Simulation summary

According to DFT-r2SCAN, a neutral Si vacancy in BaRh2Si2 [P21/c] (site 4e at 0.44 0.65 0.68, Si-rich) has a formation energy of the unrelaxed defect of 3.41 eV and a change in total magnetization of 0.0 μB.